{"formula": "Lu₆PtBi₂(112̄0)", "sg": "P6̄2m", "xc": "DFT-r2SCAN", "E_surf [J/m²]": 1.0}
{"formula": "La₄Co₂Sn₅(201̄)", "sg": "C2/m", "xc": "DFT-r2SCAN", "E_surf [J/m²]": 0.8}
{"formula": "defect chalcopyrite ZnAl₂Se₄(121)", "xc": "r2SCAN+rVV10", "E_surf [J/m²]": 0.8}
{"formula": "HfZn(100)", "sg": "Pm3̄m", "xc": "r2SCAN+rVV10", "E_surf [J/m²]": 2.3}
{"formula": "SrRh₂P₂(105)", "sg": "I4/mmm", "xc": "DFT-PBEsol", "E_surf [J/m²]": 0.9}
{"formula": "Mg3TeO6", "sg": "R-3", "case": "(21-34) surface", "xc": "r2SCAN+rVV10", "E_surf [J/m²]": 1.7}
{"formula": "Ga₂BiP(102)", "sg": "I4̄2d", "xc": "r2SCAN+rVV10", "E_surf [J/m²]": 0.7}
{"formula": "Li2W2O7", "sg": "P-1", "case": "(010) surface", "xc": "DFT-r2SCAN", "E_surf [J/m²]": 0.4}